{"formula": "orthorhombic PdAsS", "sg": "Pca21, orthorhombic", "xc": "r²SCAN", "density [g/cm³]": 6.59, "energy above competing phases [meV/atom]": 12, "cohesive energy [eV/atom]": 3.71, "states at Fermi level [per eV per atom]": 0.53}
{"formula": "tetragonal TcO3", "sg": "P4/nmm, tetragonal", "xc": "r²SCAN", "density [g/cm³]": 4.63, "energy above competing phases [meV/atom]": 4, "cohesive energy [eV/atom]": 5.14, "states at Fermi level [per eV per atom]": 0.25}
{"formula": "triclinic K5V3F20", "sg": "P-1, triclinic", "xc": "r²SCAN", "density [g/cm³]": 2.99, "energy above competing phases [meV/atom]": 29, "cohesive energy [eV/atom]": 4.32}
{"formula": "tetragonal AgInS2", "xc": "r²SCAN+rVV10", "density [g/cm³]": 4.91, "energy above competing phases [meV/atom]": -10, "cohesive energy [eV/atom]": 3.55, "observed": "density = 5 g/cm³ (chalcopyrite, low-temperature form)"}
{"formula": "cubic TaIrGe", "sg": "F-43m, cubic", "xc": "r²SCAN+D4", "density [g/cm³]": 13.90, "energy above competing phases [meV/atom]": -177}
{"formula": "cubic RbInSn2F6", "sg": "Fm-3m, cubic", "xc": "r²SCAN+rVV10", "density [g/cm³]": 4.58, "energy above competing phases [meV/atom]": 258, "cohesive energy [eV/atom]": 3.84}
{"formula": "SrIrPH", "sg": "P-6m2", "xc": "r²SCAN+rVV10", "density [g/cm³]": 8.33, "cohesive energy [eV/atom]": 4.52, "states at Fermi level [per eV per atom]": 0.591}
{"formula": "tetragonal ordered HgBr0.5Cl0.5", "sg": "I4mm, tetragonal", "xc": "r²SCAN+rVV10", "density [g/cm³]": 7.55, "energy above competing phases [meV/atom]": 3, "cohesive energy [eV/atom]": 1.68}
{"formula": "trigonal LiCuZnS2", "sg": "P3m1, trigonal", "xc": "r²SCAN", "density [g/cm³]": 3.99, "energy above competing phases [meV/atom]": 63}
{"formula": "tetragonal SrAg5In", "sg": "I-4m2, tetragonal", "xc": "r²SCAN", "density [g/cm³]": 8.39, "energy above competing phases [meV/atom]": 9, "cohesive energy [eV/atom]": 2.85, "states at Fermi level [per eV per atom]": 0.37}
{"formula": "rhombohedral Li6TeO6", "sg": "R-3, rhombohedral", "xc": "r²SCAN+rVV10", "density [g/cm³]": 3.58, "energy above competing phases [meV/atom]": -30, "cohesive energy [eV/atom]": 4.25}
{"formula": "monoclinic La3Ge2Br3", "sg": "C2/m, monoclinic", "xc": "r²SCAN", "density [g/cm³]": 5.49, "energy above competing phases [meV/atom]": 38, "cohesive energy [eV/atom]": 4.58, "states at Fermi level [per eV per atom]": 0.31}